First-principles data

Task: estimate the N12 result for NbMo2Si6 [C222, no. 21].
Answer: electronic density of states near the Fermi level (within about 0.2 eV) 0.295 states/eV per atom